With MACE-MPA-0 (machine-learned potential), we obtain for In2Ag9Au [P4/mmm, No. 123] ((100) in-plane biaxial strain of +1.2%) an E_strained − E_unstrained of 0.890 meV/atom and an average in-plane stress (tensile positive) of 0.607 GPa.
With PET-MAD-S 1.6 (machine-learned potential), we obtain for Ta3Hf2C5 [C2/m, No. 12] (-2% axial strain in the [010] direction) an E_strained − E_unstrained of 8.953 meV/atom and a uniaxial stress (tension positive) of -12.58 GPa.
Calculations on HfBa4O6 [R-3c, No. 167] (+1% biaxial strain in (0001), no Poisson relaxation) with PET-OMat-S+D3(BJ) (machine-learned potential) yield an E_strained − E_unstrained of 2.032 meV/atom and an average in-plane stress (tensile positive) of 1.726 GPa.
Calculations on Fe2PtPd3Ni2 [Amm2] (+3.6% uniaxial strain along [010], other dimensions held) with EAM (force field) yield an E_strained − E_unstrained of 10.54 meV/atom and a uniaxial stress (tension positive) of 7.041 GPa.
With PET-MAD-S 1.6+D3(BJ) (machine-learned potential), we obtain for CdTe (+3% biaxial strain in (111), no Poisson relaxation) an E_strained − E_unstrained of 16.39 meV/atom and an average in-plane stress (tensile positive) of 2.401 GPa.
Calculations on SnSiO4 [Pnc2, No. 30] (under +2.25% shear between [001] and [010]) with MACE-MPA-0 (machine-learned potential) yield an E_strained − E_unstrained of 0.540 meV/atom and a shearing stress (τ) of 0.766 GPa.
With PW91, we obtain for B20 CoSi ((001) in-plane biaxial strain of -1%) an E_strained − E_unstrained of 2.888 meV/atom and an average in-plane stress (tensile positive) of -4.027 GPa.
With PET-MAD-S 1.6 (machine-learned potential), we obtain for B1 PbSe ((001) in-plane biaxial strain of -2%) an E_strained − E_unstrained of 9.667 meV/atom and an average in-plane stress (tensile positive) of -2.792 GPa.
With PET-OMAD-S+D3(BJ) (machine-learned potential), we obtain for GaInSe2 [P3m1, No. 156] ((0001) in-plane biaxial strain of +1.5%) an E_strained − E_unstrained of 3.259 meV/atom and an average in-plane stress (tensile positive) of 1.354 GPa.
With PET-OMat-S (machine-learned potential), we obtain for monoclinic SnCu2S3 ((001) in-plane biaxial strain of -1%) an E_strained − E_unstrained of 1.577 meV/atom and an average in-plane stress (tensile positive) of -1.236 GPa.
With SCAN, we obtain for B1 ScN (+2.4% axial strain in the [110] direction) an E_strained − E_unstrained of 6.312 meV/atom and a uniaxial stress (tension positive) of 8.778 GPa.
With Vashishta (force field), we obtain for 2H-SiC [P63mc] (-0.75% biaxial strain in the (0001) plane) an E_strained − E_unstrained of 1.655 meV/atom and an average in-plane stress (tensile positive) of -3.523 GPa.
With SevenNet-l3i5 (machine-learned potential), we obtain for Sn2CuAuNi4 [Amm2, No. 38] (+1% axial strain in the [100] direction) an E_strained − E_unstrained of 0.438 meV/atom and a uniaxial stress (tension positive) of 0.976 GPa.
Calculations on Sn8AuPd [C222, No. 21] (+0.8% axial strain in the [010] direction) with PET-MAD-S 1.6 (machine-learned potential) yield an E_strained − E_unstrained of 0.220 meV/atom and a uniaxial stress (tension positive) of 0.361 GPa.
With MACE-MPA-0 (machine-learned potential), we obtain for GaInSTe [Pm, No. 6] ((001) in-plane biaxial strain of +0.8%) an E_strained − E_unstrained of 0.450 meV/atom and an average in-plane stress (tensile positive) of 0.293 GPa.
Calculations on TlAlF4 [P4/mmm] (+3% uniaxial strain along [001]) with RPBE yield an E_strained − E_unstrained of 2.620 meV/atom and a uniaxial stress (tension positive) of 1.773 GPa.
With GGA-PBE, we obtain for TiWO5 [Pmn21] (+6.75% shear strain between [010] and [001]) an E_strained − E_unstrained of 10.38 meV/atom and a shearing stress (τ) of 3.611 GPa.
With MACE-MPA-0 (machine-learned potential), we obtain for Hf2GeSiO8 [I-4, No. 82] (+2% biaxial strain in (100), no Poisson relaxation) an E_strained − E_unstrained of 12.03 meV/atom and an average in-plane stress (tensile positive) of 8.860 GPa.
Calculations on Pb2GeSe3 [P-3m1, No. 164] (under +2.4% shear between [0001] and [1-100]) with DFT-LDA yield an E_strained − E_unstrained of 2.598 meV/atom and a shearing stress (τ) of 1.379 GPa.
With GGA-PBE, we obtain for Ge13Si3 [Cm, No. 8] (-1.5% axial strain in the [010] direction) an E_strained − E_unstrained of 2.156 meV/atom and a uniaxial stress (tension positive) of -1.927 GPa.
Calculations on TiZrSn2O6 [Pmm2, No. 25] ([010] axis strained by +3%, remaining dimensions unchanged) with r²SCAN yield an E_strained − E_unstrained of 6.896 meV/atom and a uniaxial stress (tension positive) of 5.612 GPa.
With AM05, we obtain for h-BN-type MgO (+0.75% axial strain in the [0001] direction) an E_strained − E_unstrained of 0.437 meV/atom and a uniaxial stress (tension positive) of 1.582 GPa.
With revPBE+D3(BJ), we obtain for CaNa2OF2 [P4/mmm, No. 123] (-0.5% axial strain in the [001] direction) an E_strained − E_unstrained of 0.185 meV/atom and a uniaxial stress (tension positive) of -0.713 GPa.
With SCAN, we obtain for cubic perovskite AlLaO3 (+0.8% axial strain in the [111] direction) an E_strained − E_unstrained of 0.839 meV/atom and a uniaxial stress (tension positive) of 3.120 GPa.